SCAN run on ZnAl₂S₄, 2D sheet finished: calculated VBM–CBM gap = 1.98 eV
HSE06@PBE run on KLaSiS₄ in No. 11, -1.5% uniaxial strain along [100], other dimensions held finished: calculated VBM–CBM gap = 3.82 eV
DFT (PBEsol) run on Nb2CN in Cmmm, +0.75% shear strain between [010] and [001] finished: calculated VBM–CBM gap = 0.00 eV
DFT (PBEsol) run on Zn6S2Se3Te in Cm, -1.2% uniaxial strain along [010] finished: calculated VBM–CBM gap = 0.98 eV
DFT (PBEsol) run on Cr₃Ir in No. 223, +0.8% uniaxial strain along [110] finished: calculated VBM–CBM gap = 0.00 eV [expt.: unstrained Cr3Ir (Pm-3n): band gap = 0 eV (a metal, no gap)]
r2SCAN meta-GGA run on Nb₂Ge in No. 164 finished: calculated VBM–CBM gap = 0.00 eV [expt.: Nb2Ge (phase not stated): band gap = 0 eV (a metal, no gap)]
GW (G₀W₀@PBE) run on rhombohedral CsGeBr₃ in No. 160 finished: calculated VBM–CBM gap = 2.44 eV
DFT (PBEsol) run on DyAuGe in No. 186 finished: calculated VBM–CBM gap = 0.00 eV
HSE06@PBE run on SnGeSi₄O₁₂ in No. 5, -1% biaxial strain in the (001) plane finished: calculated VBM–CBM gap = 5.53 eV
r2SCAN meta-GGA run on InAlNSb in R3m, +2% biaxial strain in the (0001) plane, other dimensions held finished: calculated VBM–CBM gap = 0.00 eV
GFN1-xTB (tight binding) run on w-BN in P63mc, -1.5% biaxial strain in the (0001) plane finished: calculated VBM–CBM gap = 9.38 eV [expt.: unstrained BN (phase not stated): band gap = 6.4 eV (300 K, indirect)]
HSE03 run on LiBiNb₂O₆ in No. 123 finished: calculated VBM–CBM gap = 0.00 eV
DFT (PBE) run on PbZrSe₃ in No. 194 finished: calculated VBM–CBM gap = 0.00 eV
GW (G₀W₀@PBE) run on Ti₃SiO₈ in No. 12, +2% biaxial strain in the (001) plane, other dimensions held finished: calculated VBM–CBM gap = 2.75 eV
DFT (PBEsol) run on InGaO₃ in No. 8, +3% uniaxial strain along [010] finished: calculated VBM–CBM gap = 1.12 eV [expt.: unstrained InGaO3 (β-Ga2O3 type, C2/m): band gap = 3.3 eV (approximate)]
r2SCAN meta-GGA run on NbPtTe₄ in No. 10, at 1.5 GPa finished: calculated VBM–CBM gap = 0.00 eV
TPSS run on TaNb4VN6 in P4/mmm, at 10 GPa finished: calculated VBM–CBM gap = 0.00 eV
r2SCAN+rVV10 run on GeGa₂Te₄ in No. 166, +2.4% biaxial strain in the (0001) plane, other dimensions held finished: calculated VBM–CBM gap = 0.00 eV
revPBE run on LaLuO₃ in No. 156 finished: calculated VBM–CBM gap = 4.27 eV [expt.: LaLuO3 (perovskite, Pnma): optical gap = 5.6 eV]
HSEsol run on W₃MoO₁₂ in No. 25 finished: calculated VBM–CBM gap = 1.40 eV
rev-vdW-DF2 run on beta-SnSe in Cmcm, +0.8% uniaxial strain along [001] (remark: doubtful) finished: calculated VBM–CBM gap = 0.30 eV [expt.: unstrained SnSe (α, Pnma): band gap = 0.86 eV]
DFT-LDA run on LiMg in No. 123, on the lattice of LiBi finished: calculated VBM–CBM gap = 0.00 eV
vdW-DF run on Cu₃S₂Se in No. 156, at 3 GPa finished: calculated VBM–CBM gap = 0.00 eV
DFT (PBEsol) run on CoFe₂ in No. 69, -3% biaxial strain in the (001) plane finished: calculated VBM–CBM gap = 0.00 eV